DFT results

We ran r²SCAN on orthorhombic Au2Pd3Sb in Cmmm and found that its formation energy per atom is -0.22 eV per atom. We ran r²SCAN on Pa2ScB6C3 in P6/mmm and found that its magnetic polarization J is 0.029 T and its electron spin polarisation at εF is 14 %.